Computed values

## (Ge, Ce) co-doped monoclinic Hf0.5Zr0.5O2 (P21/c) with 6.25% Ge and 6.25% Ce on the cation sites, relaxed lattice parameters and positions (zero stress), one Hf14Zr14Ge2Ce2O64 SQS, no configurational averaging
r²SCAN+rVV10 results
mean Bader charge of Ge: 2.50 e
mean Bader charge of Hf: 2.72 e
mean Bader charge of Zr: 2.68 e
mean Bader charge of Ce: 2.41 e
mean Bader charge of O: -1.34 e